First-principles data

gas-phase dissociation SiH2(NMe2) → SiH(NMe2) + H by B2GP-PLYP-D3(BJ)//ωB97X-D3(BJ) (remark: not checked against measurements) → bond dissociation energy at 0 K 2.13 eV
e + LaOBr → Br + LaO+ + 2e (dissociative ionization, gas phase) by CCSD(T)//ωB97X-D3(BJ) (remark: not checked against measurements) → thermochemical threshold energy at 0 K 9.43 eV
silicon in Fd-3m, #227, O on an interstitial site at the 90° Lomer dislocation, Burgers vector 1/2⟨110⟩, line along ⟨110⟩, glide plane (001), core structure: 5/7 ring, one defect per 15.4 Å of line by dielectric-dependent r2SCAN hybrid on r2SCAN geometries (remark: the same calculation in r2SCAN missed its lab check; the crystal between the cell's cores is strongly sheared) → binding energy to the dislocation (positive if they attract, charge 0) 1.53 eV
the reaction Si2H6* → 2 SiH3* on Rh(111) precovered with 4.0 Cl per nm², 1.01 nm² cell by r2SCAN+rVV10//rev-vdW-DF2 (remark: the same calculation in rev-vdW-DF2 missed its lab check on clean surfaces' barriers; it may split as it lands; the path may rise further; only an estimate, as no saddle converged; the slab's lower magnetic state isn't used; further bonds break past the saddle) → activation barrier from the adsorbed reactant 0.02 eV
Zn and Ge co-doped wurtzite AlN (16.7% and 16.7% of cation sites, respectively), 0 GPa, Al32Zn8Ge8N48 quasirandom supercell, single configuration by r2SCAN+rVV10 (remark: this method missed its lab check) → optical permittivity perpendicular to c 4.68, optical permittivity along c 4.87
amorphous In-Ga-Zn oxide (In:Ga:Zn = 5:1:6), In atom (with a share of the trapped electrons; neighbours O at 2.13, 2.17 and 2.25 Å; nearest metal Zn at 2.64 Å; 1.4 Å from the defect) at an O vacancy (charge 0; the missing O was bonded to 2 In and 2 Zn; nearest metals In at 1.4 Å, Zn at 2.2 Å, Zn at 2.6 Å, Zn at 2.6 Å and In at 2.7 Å) by LAK on r2SCAN geometries (remark: such values missed their lab check, which had only other elements; a learned potential made the glass; the sign means little, as η is near 1) → quadrupole coupling C_Q of ¹¹⁵In -251 MHz, field-gradient asymmetry η 0.99
unimolecular decomposition of the free IrOF cation to F + IrO⁺ by ωB97M-V//ωB97X-D3(BJ) (remark: not checked against measurements) → dissociation energy at 0 K 3.93 eV
amorphous Si3N4, surface groups: 4.3 NH2/nm² + 4.3 NH/nm², reaction NH2* + iPrOH → OiPr* + NH3 (iPrOH = isopropanol), 10 Pa gas pressure, 1.16 nm² cell by transition-state theory on rev-vdW-DF2//r2SCAN+rVV10 (remark: this method missed its lab check on sticking probabilities; its edge-sharing tetrahedra may be unusually reactive; one patch of a glass that a learned potential made; the slab has a lower form; with estimated vibrations) → log10 of the rate constant of the reaction from the adsorbed state in s⁻¹ (250 °C) -1.8
atomic H adsorbed on Ni/Si-terminated NiSi(111) precovered with 1.9 (Cp) per nm², in-plane cell area 1.54 nm² by optB88-vdW//rev-vdW-DF2 (remark: the same calculation in rev-vdW-DF2 missed its lab check on clean surfaces) → formation energy (against H2(g)) -0.66 eV
aqueous SiF3-OSi(OH)2F + HF reaction (Si–O cleavage, SiO2 cluster model), explicit solvation by 3 further H2O, 1 mol dm⁻³ etchant, by an associative mechanism by PBE0-D3(BJ)/SMD//B3LYP-D4 (remark: this method missed its lab check) → Gibbs energy of the fourth transition state relative to the separated reactants (Si-O breaks, 25 °C) 17.4 kJ/mol, Gibbs energy of the product complex relative to the separated reactants (25 °C) 7.5 kJ/mol
the reaction CF* → C* + F* on Ir(211) by RPBE//rev-vdW-DF2 → activation barrier from the adsorbed reactant 1.22 eV
amorphous mixed oxide of indium, gallium and zinc in the atomic proportions 1:1:2, Zn atom (bonded to 4 O; 3.29 Å from the defect) at interstitial H (charge +1; as a hydroxyl; nearest metals Zn at 2.3 Å, In at 2.6 Å, In at 2.8 Å, Ga at 2.8 Å and Zn at 3.3 Å) by DFT-r2SCAN (remark: not checked against measurements; a learned potential made the glass; without the cell's charged background, about 0.2 eV higher per unit of positive charge; with the core hole its sign may differ) → initial-state Zn 1s binding-energy shift (relative to its element's mean in the defect-free film) 0.08 eV, initial-state Zn 1s binding-energy shift (relative to the same atom without the defect) 0.03 eV
a free-standing (010) film of 6 cation layers cut from polar orthorhombic (Pca21) ZrO2, polar axis c, with 1 HCl taken up on each face per 27 Å² cell by one-shot HSE06 on r2SCAN+rVV10 orbitals and geometries (remark: this method missed its lab check; sensitive to the arrangement of H; the k-mesh can miss a band edge) → ionisation energy (from the bulk band edge, mean of both faces) 9.02 eV
Ru in P63/mmc, F migration by the interstitial mechanism, in the slowest direction, within the (001) plane by r2SCAN+rVV10 + harmonic transition-state theory on rescaled r2SCAN geometries and vibrations (remark: not checked against measurements; most of the impurity would be trapped at vacancies, so a measured diffusivity would be lower; reaching this path from the most stable site may cost more) → log10 of the diffusivity in m²/s (100 °C) -19.3, log10 of the diffusivity in m²/s (400 °C) -13.6, log10 of the diffusivity in m²/s (800 °C) -10.9, activation energy of diffusion (Arrhenius slope at 400 °C) 0.96 eV, log10 of the diffusion prefactor D0 in m²/s (400 °C) -6.4
gas-phase reaction AlEtCl2 → AlEtCl + Cl by ωB97M(2)//PBE0-D3(BJ) (remark: not checked against measurements) → bond dissociation enthalpy at 298 K 496.2 kJ/mol
the aqueous cleavage of the Si-Ge bond of SiH(GeH3)2-GeH3 (a cluster model of SiGe) by HF, 3 further explicit waters, etchant at 1 mol/L, associative path by LC-ωPBE-D3(BJ)/SMD//B3LYP-D4 (remark: this method missed its lab check; the change with temperature is unreliable; ωB97M-V's barriers for Ge and SiGe are far above those from measured etch rates) → log10 of the Eyring rate per bond in s⁻¹ (80 °C, 1 mol/L of etchant) -6.7
H-terminated Si0.75Ge0.25(001)-(2×1) apart from the reaction site, pseudomorphically strained to Si (−1.0%), reaction SiH2Cl2(g) → SiH2Cl* + Cl* (dissociative adsorption) at the two atoms of one dimer (bare Ge and bare Ge), A = 2.36 nm² per surface cell by RPBE//r2SCAN+rVV10 (remark: r2SCAN+rVV10 missed its lab check on barriers; one random arrangement of the alloy) → activation barrier (from the adsorbed state) 0.50 eV, transition-state energy (relative to the separated reactants) 0.58 eV, reverse barrier 1.38 eV, overall barrier (largest rise from any state to a later one) 0.58 eV
amorphous Al2O3 on an amorphous Si3N4 substrate, Al atom (bonded to 5 O at 1.77 to 1.93 Å; 1.4 Å into the amorphous Al2O3 from the interface) in a stack by r2SCAN ΔSCF on HSE06 geometries (remark: atoms' shifts narrowly missed their lab check; one small model of the interface; the frozen core made Al's shifts 12% off in test molecules) → core-level Al 2p binding-energy shift (relative to the mean line inside the amorphous Al2O3) -0.67 eV
2H-aluminum nitride, Mo-for-Al substitution (Mo_Al), 1E20 defects/cc, defect charge +3, free-carrier scattering off by r2SCAN + T-matrix and Boltzmann transport (remark: this method missed its lab check on dopants that give free carriers; the defect's scattering is probably a little low) → lattice thermal conductivity at 300 K (perpendicular to c) 123 W/(m K), lattice thermal conductivity at 300 K (along c) 115 W/(m K)
gas-phase reaction MoO2Cl2(NH2Me) → MoO2Cl2 + MeNH2 by ωB97M(2)//PBE0-D3(BJ) (remark: this method missed its lab check) → bond dissociation enthalpy at 298 K 88.3 kJ/mol
zinc-blende InP in F-43m, Mo on In's site, charge +1, 2 unpaired electrons, no free-carrier scattering, 1e20 defects/cm³ by PBEsol (partly with r2SCAN force constants) + T-matrix and Boltzmann transport (remark: the same calculation in r2SCAN missed its lab check on dopants that give free carriers; the defect's scattering is probably a little low; leaves out scattering by the defect's spin or reorientation) → lattice thermal conductivity at 200 K 39.8 W/(m K), lattice thermal conductivity at 400 K 20.9 W/(m K), lattice thermal conductivity at 600 K 13.6 W/(m K)
amorphous mixed oxide of indium, gallium and zinc in the atomic proportions 2:1:1, O atom (neighbours In at 2.05 Å (which has 4 O), In at 2.07 Å (5 O), In at 2.12 Å (5 O); 2.22 Å from the defect) at an O vacancy (charge +2; the missing O was bonded to 2 In and 2 Ga; nearest metals In at 2.2 Å, In at 2.5 Å, Ga at 2.5 Å, Ga at 2.6 Å and In at 3.0 Å) by LAK ΔSCF on r2SCAN geometries (remark: not checked against measurements; a learned potential made the glass; includes a lasting rearrangement of the glass; without the cell's charged background, about 0.2 eV higher per unit of positive charge) → core-level O 1s binding-energy shift (relative to its element's mean in the defect-free film) 0.09 eV
a 5-layer stack of WS2 in AbA CaC BcB CbC BaB stacking, sites lettered from the bottom, anions in capitals by rev-vdW-DF2 with spin-orbit coupling (remark: not checked against measurements) → conduction band minimum relative to the vacuum above (at 0.53 of the way from Γ to K) -4.403 eV, share of the conduction band minimum on layer 1 from the bottom 7 %, share of the conduction band minimum on layer 2 from the bottom 27 %, share of the conduction band minimum on layer 3 from the bottom 51 %, share of the conduction band minimum on layer 4 from the bottom 14 %, share of the conduction band minimum on layer 5 from the bottom 2 %
amorphous ternary oxide containing indium and zinc in a mole ratio of 1 to 3, metal with a share of the trapped electrons at interstitial H (charge -1; with two electrons trapped on metals) by r2SCAN ΔSCF (remark: not checked against measurements; a learned potential made the glass; without the cell's charged background, about 0.2 eV higher per unit of positive charge; most sites may ionize in a larger cell; some sites include a lasting rearrangement of the glass; most sites are probably less stable than at charge +1) → core-level Zn 2p binding-energy shift (relative to its element's mean in the defect-free film, lowest of 9 sites where that is Zn) -0.64 eV, core-level Zn 2p binding-energy shift (relative to its element's mean in the defect-free film, highest of 9 sites where that is Zn) 0.12 eV
first transition state in the aqueous cleavage of the Si-N bond of Si(OH)2-NH in the ring Si(OH)2NH(SiH2NH)3 (a cluster model of silicon nitride) by water (helped by H3PO4), 3 further explicit waters, etchant at 1 mol/L, associative path; at this point: Si-O forms by ωB97M-V/SMD//B3LYP-D4 → Si-N Wiberg bond order (bond to the leaving group) 0.50, intrinsic atomic orbital charge on the central Si 1.84 e, intrinsic atomic orbital charge on the leaving N -0.94 e, Si-O Wiberg bond order (forming bond) 0.19
an antiparallel bilayer of WSe2 in AbA BaB stacking, sites lettered from the bottom, anions in capitals by rev-vdW-DF2 with spin-orbit coupling (remark: not checked against measurements) → valence band maximum relative to the vacuum above (at K) -5.092 eV, share of the valence band maximum on layer 1 from the bottom 50 %, share of the valence band maximum on layer 2 from the bottom 50 %, conduction band minimum relative to the vacuum above (at 0.53 of the way from Γ to K) -3.951 eV, share of the conduction band minimum on layer 1 from the bottom 50 %, share of the conduction band minimum on layer 2 from the bottom 50 %
the gas-phase dissociation SbPhCl2⁺ → SbCl2 + Ph⁺ by ωB97M-V//ωB97X-D3(BJ) (remark: not checked against measurements) → dissociation energy at 0 K 1.99 eV
clean Cu(111), reaction HfCp(NMe2)3 → C11H22HfN3* + H* (by C-H scission; HfCp(NMe2)3 = (cyclopentadienyl)tris(dimethylamido)hafnium) at a full inhibitor layer of iodoethane (bound by EtI → C2H5* + I*; 2.7 per nm²), 10 Pa gas pressure, 1.48 nm² cell by transition-state theory on rev-vdW-DF2//r2SCAN+rVV10 (remark: not checked against measurements; a product has no bond to the surface, and might desorb; an unconfirmed saddle; assumes that the H is carried off; the inhibitors move aside, over an unknown barrier; with estimated vibrations) → log10 of the net rate per site in s⁻¹, ignoring competing reactions (150 °C) -4.0, log10 of the net rate per site in s⁻¹, ignoring competing reactions (250 °C) -3.7, log10 of the net rate per site in s⁻¹, ignoring competing reactions (350 °C) -3.5
fluorinated β-Ga2O3(010) (rearranged, terminal + bridging F) with 0.7 HF/nm² adsorbed, surface area of 1.37 nm² per cell by r2SCAN+rVV10 (remark: a rebuilt layer, which a real surface needn't reach; from a provisional projection) → mean F-Ga ICOHP (added F bonded to 1 Ga) -6.76 eV, mean F-Ga bond order ICOBI (added F bonded to 1 Ga) 0.61
gaseous SiHBr2I, name: dibromoiodosilane by ωB97M-V//ωB97X-D3(BJ) → change in the cation's energy on relaxing from the neutral's geometry -0.39 eV
a-HfO2 (6.7 OH/nm²), reaction O-H* + Hf(NEtMe)4 → O-Hf(NEtMe)3* + HNEtMe (Hf(NEtMe)4 = tetrakis(ethylmethylamido)hafnium) at a full inhibitor layer of trimethoxy(propyl)silane (bound by Si(nPr)(OMe)3 + H* → SiC5H13O2* + CH4O; 2.5 per nm²), 10 Pa gas pressure, 1.19 nm² cell by transition-state theory on ωB97M-V//r2SCAN+rVV10 (remark: not checked against measurements; from a constrained structure, not a true saddle; one patch of a glass that a learned potential made; with estimated vibrations) → log10 of the rate constant of the reaction from the adsorbed state in s⁻¹ (250 °C) -23.9
zinc-blende GeSi, Cu interstitial (Cu_i), ordered approximant, net defect charge +1 e, 1×10²⁶ defects/m³, e-ph scattering omitted by PBEsol (partly with r2SCAN force constants) + T-matrix and Boltzmann transport (remark: the same calculation in r2SCAN missed its lab check on dopants that give free carriers; the real, disordered material conducts heat much less well) → lattice thermal conductivity at 300 K (with only the defect's force-constant change, as if it had no mass) 67.9 W/(m K)